DFT results

With hybrid DFT (HSE06), we obtain for antisite N on the B sublattice in c-BN (charge -1, spin 1/2, about Cs symmetry, nucleus: N with 1 N at 1.43 Å and 3 B at 1.54 to 1.61 Å, 2.87 Å from the atom with the most spin, mean of 2 alike) an isotropic hyperfine parameter A_iso of ¹⁴N of 4.63 MHz, a dipolar hyperfine coupling T of ¹⁴N (A∥ = A_iso + 2T) of 2.98 MHz, a ¹⁴N nuclear quadrupole coupling constant of 3.76 MHz, a ηQ of 0.11, a Voronoi spin population of the atom of 0.040 electrons and a site-projected net spin of s character (PAW sphere) of 0.002 electrons.
Calculations on an adatom of S on free-standing monolayer InSe with dielectric-dependent range-separated hybrid r2SCAN (remark: a charge is only barely stable) yield a favored charge state with the Fermi energy at the gap centre of 0.00 e, an upper end of the range of stable charges of 1 e and a lowest thermodynamically stable charge state of 0.00 e.
Calculations on the attack of aqueous HF2⁻ on the SiGe cluster model Si(OH)3-Si(GeH3)3 with cleavage of the Si–Si bond (with 3 extra explicit water molecules and 1 M etchant, via an associative route) with ωB97M-V/C-PCM//B3LYP-D4 (remark: this method missed its lab check; the change with temperature is unreliable) yield a lg(k/s⁻¹) per bond from Eyring theory at 80 °C and c(etchant) = 1 mol/L of 3.5.
With r2SCAN+rVV10, we obtain for the band of the rock of CH3 bonded to Si (mixed with the antisymmetric Si-C stretch of CH3 bonded to Si; the 2nd highest in wavenumber of 3 such; 2 modes per cell) at the reacting site after the step SiMe3Cl → SiMe3* + Cl* on bare m-HfO2(-111) (1.3 nm² per periodic cell) (remark: such values missed their lab check in r2SCAN+rVV10; the product may have lower forms) an intensity-weighted average harmonic wavenumber of 753 1/cm and a harmonic wavenumber with deuterium substituted for hydrogen of 620 1/cm.
With PBE0-D3(BJ)//ωB97X-D3(BJ), we obtain for the pre-reaction complex for the gas-phase abstraction reaction Si(OCH3)4 + Cl → Si(OCH2)(OCH3)3 + HCl (spin multiplicity 2) (remark: not checked against measurements) a ΔH_298 with respect to the isolated reactants of -31.8 kJ/mol.
Calculations on an O atom (bonded to 1 Ga and 3 Zn; 3.96 Å from the defect) at an O vacancy holding one H (charge -1; as H on metal; the missing O was bonded to 2 Ga and 1 Zn; nearest metals Ga at 1.8 Å, Ga at 1.8 Å, Zn at 2.4 Å, Zn at 3.0 Å and Zn at 3.3 Å) in amorphous Ga-Zn oxide (Ga:Zn = 1:1) with LAK on r2SCAN geometries (remark: such values missed their lab check; a learned potential made the glass; metals trap two of the electrons) yield a ¹⁷O NMR quadrupolar coupling parameter C_Q of 2.48 MHz.
With rev-vdW-DF2, we obtain for the reaction Ru(PhEt)(chd)* → Ru(cyclo[CH2CHCHCHCHCH])(PhEt)* + H* on Ru(10-15) precovered with 5.9 O per nm² (1.69 nm² cell, PhEt: ethylbenzene, chd: 1,3-cyclohexadiene) (remark: this method missed its lab check on clean surfaces' barriers; the layer rearranges into a higher form than its reference, and a lower one may exist; the search may have missed a lower arrangement of the layer) an Ea,app (from the gas-phase reactant) of -3.15 eV and a TS energy shift, covered minus clean surface, gas-referenced of 2.10 eV.
Calculations on the ligand transfer F* + SiBr4 → Br* + SiFBr3, which hands Br to a top Al atom (originally bonded to 5 F) on α-AlF3(01-12) at its fivefold-coordinated site (1.92 nm² slab cell) with r2SCAN+rVV10 (remark: not checked against measurements) yield an energy of the deepest minimum found relative to the separated reactants of -1.25 eV.
Calculations on the etch reaction SrF2(s) + 2 CO(g) → SrF2(CO)2(g) of SrF2 in its bulk form (Fm-3m) with r2SCAN+rVV10 yield a ΔE_overall per atom removed of 3.94 eV.
Calculations on the C interstitial near the Al2O3/4H-SiC(0001) interface (3.1 Å into a-Al2O3 from interface 1 (Si-face 4H-SiC(0001)/Al2O3), coordinated by 1 Al and 2 O in charge state +2, by 4 Al in charge state -4) with TASK (remark: one site in one model; a metastable level in HSE06; includes a wider rearrangement of the stack; the defect moves or rebonds away from this site; its depth differs with its charge; the same calculation in HSE06 missed its lab check) yield a thermodynamic charge-state transition energy (-2/-3) measured from the valence band top of 4H-SiC of 0.85 eV.
Calculations on a rutile TiO2 supercell (12 formula units) with 4 Zn and 8 Ta substituting for Ti atoms (lowest-energy config. found, stress = 0, SG P42/mnm, ideal rutile axes a ≤ b) with PBEsol on r2SCAN+rVV10 geometries (remark: not checked against measurements) yield a mean Ta Born charge Z* parallel to a of 7.13 e, an average Z*bb(Ta) of 7.13 e, a Born effective charge along c averaged over all Ta ions of 7.90 e, a mean Zn Born charge Z* parallel to a of 2.58 e, an average Z*bb(Zn) of 2.58 e and a Born effective charge along c averaged over all Zn ions of 2.83 e.
With BEEF-vdW on rescaled rev-vdW-DF2 geometries, we obtain for Ni in place of one Ti atom 2.2 Å below the Ti(0001) surface (remark: the same calculation in rev-vdW-DF2 missed its lab check on pure metals; magnetic, but relaxed without spin) an E_sub (Ni replacing Ti, vs. solid Ti and FM solid Ni) of -0.19 eV and a segregation energy relative to the equivalent site 4.5 Å below the surface (negative if this site is favored) of 0.01 eV.